Computed values

At the DD-PBE0 on HSE06 geometries level, Zn replacing Ti (Zn$_{Ti}$) in rutile titanium dioxide (charge -1, spin 1/2, about Cs symmetry, nucleus: Ti with 6 O at 1.83 to 2.09 Å, 2.09 Å from the atom with the most spin) (remark: this charge is never the stable one) shows an isotropic part of the ⁴⁷Ti hyperfine tensor of 3.02 MHz, an A$_{dip}$(⁴⁷Ti) (A∥ = A$_{iso}$ + 2A_dip) of -0.17 MHz, a C$_{Q}$(⁴⁷Ti) of -19.1 MHz and a Voronoi spin population of the atom of -0.019 electrons.
At the PBEsol on HSE06 geometries level, Au replacing Ti (Au$_{Ti}$) in tetragonal strontium titanate [I4/mcm] (charge -2, spin 1/2, about C1 symmetry, nucleus: Ti with 6 O at 1.84 to 2.09 Å, 3.92 Å from the atom with the most spin) (remark: hardly checked against measurements for such a metal; this charge is never the stable one; some of the distortion may be the host's own) shows an isotropic part of the ⁴⁷Ti hyperfine tensor of -6.47 MHz and an A$_{dip}$(⁴⁷Ti) (A∥ = A$_{iso}$ + 2A_dip) of -1.67 MHz.